With rev-vdW-DF2, we obtain for SiCl2 on the bare tungsten (110) surface (non-dissociative adsorption, θ = 0.88 nm⁻²) (remark: at best metastable, as a reacted form is lower in r2SCAN+rVV10) a shortest Si_ads–W_surf bond distance of 2.43 angstrom.